PBE+D3(BJ) predicts that trigonal LiPO2 in #156 has a formation energy of -1.51 eV per atom. WC predicts that Te in Pm-3m has a theoretical E_gap of 0.00 eV. As measured, Te (trigonal) has a band gap of 0.32 eV (low (cryogenic) temperature). DFT-LDA predicts that cubic antiperovskite Ba3NSb in #221 has a theoretical E_gap of 0.00 eV. SevenNet-l3i5 (machine-learned potential) gives tetragonal scandium lead tin oxide Sc2PbSnO6 in #123 a lowest optical phonon frequency at Γ (imaginary shown as negative) of -293.2 cm^-1.